Formula & Symmetry & Method & Remark & Result \\
\hline
CsNp2F7 & Amm2 & r²SCAN+U & - & theoretical direct gap E$_g$^dir 2.10 eV; theoretical band-gap energy (incl. SOC) 1.74 eV \\
Mn2Fe5 & P-1 & r2SCAN & - & density of electronic states at ε$_F$ 0.72 per eV per atom \\
monoclinic Sr$_2$CoScO$_6$ & C2/m & HSE06 & - & theoretical direct gap E$_g$^dir 0.85 eV \\
Ca2ScMoO6 & C2/m & r²SCAN+U shifted to the HSE06 gap & - & long-wavelength limit of the optical refractive index n$_∞$ 2.21; electronic contribution to the dielectric constant 4.90; refractive index at 589 nm 2.32; long-wavelength birefringence 0.082; birefringence at 589 nm 0.090; direct absorption onset at α = 1 μm⁻¹ 2.66 eV \\
Cs2MoBr2Cl4 & I4/mmm & HSE06 & - & maximum magnitude of the atomic-sphere moment μ(Mo) 1.39 μ_B \\
tetragonal TaMoO$_4$ & I4$_1$md & r²SCAN+U & - & J$_s$ 0.17 T \\
LuNi4Au & F-43m & r2SCAN & - & average atomic basin volume of lutetium from Bader analysis 12.6 Å³; average atomic basin volume of nickel from Bader analysis 12.1 Å³; average atomic basin volume of gold from Bader analysis 19.5 Å³ \\
monoclinic MgMn$_4$O$_8$ & C2/m & r²SCAN+U & - & CBM effective mass 2.40 m_e \\
monoclinic Be(IO$_3$)$_2$ & C2/c & r²SCAN+rVV10 & - & CBM effective mass 1.80 m_e \\
monoclinic C$_6$H$_5$FN$_2$O$_2$ & P2$_1$/c & r²SCAN+rVV10 shifted to the HSE06 gap & - & long-wavelength limit of the optical refractive index n$_∞$ 1.82; electronic contribution to the dielectric constant 3.30; refractive index at 589 nm 1.88; long-wavelength birefringence 0.452; birefringence at 589 nm 0.518; Abbe's number 16 \\
monoclinic YAu$_3$Al$_3$ & P2$_1$/m & r2SCAN & - & CIELAB lightness L* 77; CIE a* 0.00; CIE b* -2; chroma C* 2 \\
orthorhombic NbMoNi$_6$ & Pmm2 & r2SCAN & - & ΔE$_f$ -0.17 eV/atom \\
tetragonal Hf$_2$NbSn & P4/mmm & r2SCAN & metallic, and in good metals electrons carry most of the heat & Pugh's ratio B/G 2.28; longitudinal elastic wave velocity (v$_l$) 4.18 km/s; transverse elastic wave velocity v$_t$ 2.20 km/s; mean sound speed 2.46 km/s; T$_D$ 266 K; minimum lattice contribution to the thermal conductivity 0.63 W/(m·K) \\
triclinic U$_2$I$_6$Br & P1 & r²SCAN+U & - & nearest-neighbour bond length d(U–Br) 2.68 Å; nearest-neighbour bond length d(U–I) 2.92 Å \\
monoclinic Cs$_2$Np$_2$(PO$_4$)F$_7$ & P2$_1$/c & r2SCAN & - & J$_s$ 0.27 T \\
rhombohedral Ni$_3$Ge$_2$S$_2$ & R-3m & r2SCAN & - & G 40.2 GPa; Young's modulus E 105 GPa; Poisson's ratio σ 0.31; mass density 6.30 g/cc; bulk modulus 87.7 GPa; universal anisotropic index 0.83 \\
tetragonal Cs$_4$CmO$_5$ & I4 & r2SCAN & - & shortest Cm–O bond length 2.04 Å; nearest-neighbour bond length d(Cs–O) 2.93 Å \\
La7Ru2Sn2 & Imm2 & r2SCAN & - & bare plasma frequency ω$_{pl}$ 1.57 eV; RMS Fermi velocity 1.77 ×10⁵ m/s; bulk resistivity × electron mean free path 38.9 ×10⁻¹⁶ Ω m²; lowest Drude plasma frequency 1.25 eV; largest principal plasma frequency 1.81 eV; ρ × λ (best axis) 30.8 ×10⁻¹⁶ Ω m² \\
tetragonal Mg$_3$AgZn$_2$ & P4/mmm & r2SCAN & - & λ at the reflectance dip 520 nm; dip reflectivity R$_{dip}$ 81 % \\
orthorhombic CaNi$_2$Ga$_5$ & Immm & r2SCAN & - & ε″ (interband, 3 eV) 14; ε″ (interband, 5 eV) 7.9 \\
tetragonal MgNiIrSn & I-4m2 & r2SCAN & - & ε″ (interband, 3 eV) 11; ε″ (interband, 5 eV) 9.5 \\
orthorhombic Ca$_2$Ir$_2$B & Immm & r2SCAN & - & bulk modulus 86 GPa \\
hexagonal Sc$_7$Pt$_3$ & P6$_3$mc & r2SCAN & - & ΔE$_f$ -0.87 eV/atom \\
monoclinic Nb$_4$V$_2$Ge$_3$C$_3$ & C2/c & r2SCAN & - & 4p-projected electron count per Ge site in the occupied bands 2.8; E$_F$-referenced center of mass of the occupied Ge 4p partial DOS -3.50 eV; 2p-projected electron count per C site in the occupied bands 3.2; E$_F$-referenced center of mass of the occupied C 2p partial DOS -4.66 eV \\
rhombohedral Na$_4$InRh$_3$O$_8$ & R-3m & r2SCAN & - & CBM effective mass 1.00 m_e \\
tetragonal MgIr$_4$Si$_6$ & I-42m & r2SCAN & - & nearest-neighbour bond length d(Ir–Si) 2.32 Å; nearest-neighbour bond length d(Mg–Ir) 2.84 Å \\
TiWMn2 & Fm-3m & r2SCAN & - & 3d-projected electron count per Ti site in the occupied bands 2.9; E$_F$-referenced center of mass of the occupied Ti 3d partial DOS -2.41 eV; 5d-projected electron count per W site in the occupied bands 5.0; E$_F$-referenced center of mass of the occupied W 5d partial DOS -3.18 eV; 3d-projected electron count per Mn site in the occupied bands 6.0; E$_F$-referenced center of mass of the occupied Mn 3d partial DOS -2.05 eV \\
tetragonal CsKSrI$_4$ & I4mm & r²SCAN+rVV10 & - & ΔE$_f$ -1.75 eV/atom \\
tetragonal BaTa$_5$O$_8$ & P4/m & r2SCAN & - & orbital-resolved DOS at E$_F$ for Ba 5d (eV⁻¹ per Ba atom) 0.025; orbital-resolved DOS at E$_F$ for Ta 5d (eV⁻¹ per Ta atom) 0.27; orbital-resolved DOS at E$_F$ for O 2p (eV⁻¹ per O atom) 0.033 \\
K2AgPSe4 & Fddd & HSE06 & - & theoretical direct gap E$_g$^dir 2.63 eV; theoretical band-gap energy (incl. SOC) 2.29 eV \\
triclinic C$_{27}$H$_{29}$NO$_6$S & P1 & r²SCAN+rVV10 & - & 2p-projected electron count per C site in the occupied bands 2.8; occupied C 2p band centre relative to the VBM -4.94 eV; 1s-projected electron count per H site in the occupied bands 0.7; occupied H 1s band centre relative to the VBM -5.58 eV; 2p-projected electron count per O site in the occupied bands 4.5; occupied O 2p band centre relative to the VBM -3.79 eV \\
tetragonal Zr$_5$NbRh$_4$ & P4/mmm & r2SCAN & - & Re(ε) at 633 nm -6.4; imaginary permittivity ε″ at 633 nm 17 \\